crystal, space group, case, functional, result
ordered BaSe0.25Te0.75, Pmmm, "sulfur-for-tellurium substitution (site 2 of 2), on 1 of 12 sublattice sites", HSE, calculated widest band gap in the vicinity of the Fermi level 2.375 eV; calculated gap between the highest occupied and lowest unoccupied levels 2.375 eV
Al3BAs3P, Cm, -, GFN1-xTB (tight binding), bulk modulus K 81 GPa
WAg, Cmme, "(100) surface, 4.7 Å film", LDA, E_vac − EF 4.6 eV
Ca2Zn4In3Ga, P-4m2, -, r²SCAN, electronic density of states near the Fermi level (within about 0.4 eV) 0.339 states/eV per atom
Sr2BiNbO6 (strontium bismuth niobium oxide), R3, "neutral oxygen vacancy (4-fold site), supercell size: 30 atoms, reference: pure elements", r²SCAN, formation energy E_f 4.7 eV
TiTaZnC, R3m, -, SevenNet-0 (machine-learned potential), V/N 14 Å3/atom
CdSn2Te3 (cadmium tin telluride), I4/mmm, "(100) face, thickness t = 6.6 Å", WC, E_vac − EF 4.3 eV
intermetallic Ca3Pt2In3, P-62m, -, PET-OMat-S (machine-learned potential), bulk modulus K 44 GPa